Computed values

Calculations on CaNbAl11 in C2/m with r2SCAN meta-GGA yield an elastic constant (C44) of 67.3 GPa, an elastic constant (C55) of 43.0 GPa, an elastic constant (C66) of 55.1 GPa, an elastic constant (C15) of -0.3 GPa, an elastic constant (C25) of 2.8 GPa and an elastic constant (C35) of 0.4 GPa.
Calculations on FeCo₂Al₃ in P4/mmm with r2SCAN meta-GGA yield an elastic constant (C11) of 324 GPa, an elastic constant (C12) of 77.3 GPa, an elastic constant (C13) of 103 GPa, an elastic constant (C33) of 231 GPa, an elastic constant (C44) of 128 GPa and an elastic constant (C66) of 138 GPa.
Calculations on Ca₂NbIr₃ in P6₃/mmc with r2SCAN meta-GGA yield an elastic constant (C11) of 262 GPa, an elastic constant (C12) of 93.8 GPa, an elastic constant (C13) of 115 GPa, an elastic constant (C33) of 252 GPa and an elastic constant (C44) of 37.9 GPa.
Calculations on Cu2Fe3V(PO4)6 in P1 with r2SCAN+U yield an elastic constant (C11) of 174 GPa, an elastic constant (C12) of 117 GPa, an elastic constant (C13) of 83.9 GPa, an elastic constant (C22) of 201 GPa, an elastic constant (C23) of 95.7 GPa and an elastic constant (C33) of 190 GPa.
With r2SCAN meta-GGA, we obtain for AgPtIrO₆ in P-31c an elastic constant (C11) of 246 GPa, an elastic constant (C12) of 126 GPa, an elastic constant (C13) of 61.3 GPa, an elastic constant (C33) of 90.9 GPa, an elastic constant (C44) of 20.6 GPa and an elastic constant (C15) of -12.1 GPa.
With r2SCAN meta-GGA, we obtain for In5Ga4Sn in Cm an elastic constant (C44) of 6.4 GPa, an elastic constant (C55) of 13.2 GPa, an elastic constant (C66) of 19.8 GPa, an elastic constant (C15) of -5.7 GPa, an elastic constant (C25) of -6.9 GPa and an elastic constant (C35) of 0.9 GPa.
With r2SCAN meta-GGA, we obtain for MgAuF₅ in P-1 an elastic constant (C45) of -23.8 GPa, an elastic constant (C46) of -1.6 GPa and an elastic constant (C56) of 6.0 GPa.
With r2SCAN meta-GGA, we obtain for Na₄MoO₅ in P-1 an elastic constant (C45) of -4.6 GPa, an elastic constant (C46) of 2.3 GPa and an elastic constant (C56) of -1.9 GPa.
With r2SCAN+U, we obtain for Ni₂PdF₆ in P-31m an elastic constant (C11) of 167 GPa, an elastic constant (C12) of 94.5 GPa, an elastic constant (C13) of 87.3 GPa, an elastic constant (C33) of 109 GPa, an elastic constant (C44) of 53.0 GPa and an elastic constant (C15) of -9.1 GPa.
With r2SCAN meta-GGA, we obtain for Mg₃Pd₂Au₂ in C2/m an elastic constant (C11) of 144 GPa, an elastic constant (C12) of 93.6 GPa, an elastic constant (C13) of 75.3 GPa, an elastic constant (C22) of 143 GPa, an elastic constant (C23) of 83.7 GPa and an elastic constant (C33) of 161 GPa.
With r2SCAN+U, we obtain for Ba₂LaMoO₆ in C2/m an elastic constant (C46) of -3.8 GPa.
With r2SCAN meta-GGA, we obtain for FePdPtCu in I-4m2 an elastic constant (C11) of 275 GPa, an elastic constant (C12) of 148 GPa, an elastic constant (C13) of 180 GPa, an elastic constant (C33) of 244 GPa, an elastic constant (C44) of 112 GPa and an elastic constant (C66) of 103 GPa.